First-principles data

PET-MAD-S 1.6+D3(BJ) (machine-learned potential) run on ordered InP₀.₆As₀.₄ (space group No. 44) finished: polycrystalline shear modulus in the Voigt-Reuss-Hill approximation = 27.59 GPa, E_VRH = 72.21 GPa, Hill-averaged Poisson ratio = 0.309, empirical-model Hv = 4.166 GPa, speed of sound (longitudinal, polycrystalline) = 4.402 km s⁻¹, vt (polycrystal) = 2.316 km s⁻¹
PBEsol run on Ca₂Zn₃Al (space group No. 8) finished: room-temperature resistivity = 21 μΩ·cm
rVV10 run on RuAlCl₆ (space group No. 166) (remark: not the ground state) finished: highest spin magnetic moment among all atomic sites = 0.741 Bohr magnetons
PBEsol run on RuPtO₄ (space group No. 65), 4 GPa finished: atomic volume = 10 Å3/atom
HSE06 run on TiMoZn₄ (space group No. 216) finished: mean density of states in a window of roughly ±0.2 eV centred on EF = 0.375 states/eV per atom
PBEsol run on double perovskite Sr₂AlTaO₆, +1.2% strain applied along the [001] axis finished: elastic strain energy = 1.239 meV/atom, uniaxial stress (+ tensile, − compressive) = 2.941 GPa
PBEsol run on Ba₃As₆N₈O₆ (space group No. 147) finished: θD from elastic constants = 349.4 K
HSE06 run on SrZn₂AgGa (space group No. 107) (remark: doubtful: it includes the strain energy of another functional's geometry) finished: E_f = -0.3 eV atom⁻¹
LDA run on ordered Zn₀.₄Mg₀.₆Te (space group No. 119) finished: atomic volume = 30 Å3/atom
r2SCAN run on TiAu5 (space group Cmmm) finished: atomic volume = 17 Å3/atom
PET-MAD-S 1.6 (machine-learned potential) run on Al₂B₃N₅ (space group No. 160), (0001) plane strained biaxially by -2.25%, remaining dimensions unchanged finished: elastic strain energy = 17.94 meV/atom, mean in-plane stress σ∥ (positive = tensile) = -17.53 GPa
PBEsol run on Ba₂ScFeO₆ (space group No. 225) (remark: not the ground state) finished: bulk modulus = 160 GPa
r2SCAN run on Ca₄Sc₄Ga₂O₁₃ (space group No. 121) finished: me* = 0.50 mₑ
r2SCAN run on Ta₂V (space group No. 139) finished: mean density of states in a window of roughly ±0.2 eV centred on EF = 1.476 states/eV per atom, mean magnitude of the group velocity on the Fermi surface = 4.070 10⁵ m/s, polycrystalline shear modulus in the Voigt-Reuss-Hill approximation = 53.86 GPa, E_VRH = 148.2 GPa, C11 = 282.7 GPa, C12 = 150.6 GPa
PET-OMat-S+D3(BJ) (machine-learned potential) run on Sb₄O₂S₂TeSe (space group No. 8), -1% strain applied along the [010] axis finished: atomic volume = 23 Å3/atom
PBEsol run on Ru₂Ti₃Al (space group No. 38) (remark: doubtful: it relaxed to a cell whose proportions differ from the given one's by over 8%) finished: atomic volume = 15 Å3/atom
r2SCAN run on InSc₂AlSb₄ (space group No. 160) finished: atomic volume = 34 Å3/atom
r2SCAN+D3(BJ)-ATM+SOC run on Cu₂SnCl₆ (space group No. 146), -1.5% biaxial strain parallel to (0001) finished: elastic strain energy = 2.221 meV/atom, mean in-plane stress σ∥ (positive = tensile) = -1.071 GPa
r2SCAN run on Ag₃BiTe₄ (space group No. 139) (remark: without LO-TO splitting) finished: highest-frequency Γ mode without LO–TO splitting = 123 cm-1
r2SCAN run on BaZrSi₂O₇ (space group No. 5), in the SrZrSi₂O₇ lattice finished: calculated minimum direct band gap = 5.385 eV
rVV10 run on Al₄Se₄BrClI₂ (space group No. 1) finished: lowest optical-branch frequency at the BZ center (negative for an imaginary mode) = 37.68 cm-1
r2SCAN run on In6P2AsSb3 (space group P3m1) finished: E_f = -0.3 eV atom⁻¹
HSE06 run on In₆GaP₄As₃ (space group No. 160) finished: atomic volume = 26 Å3/atom
HSE06 run on Ir₂ZnAl (space group No. 139) finished: mean density of states in a window of roughly ±0.4 eV centred on EF = 0.196 states/eV per atom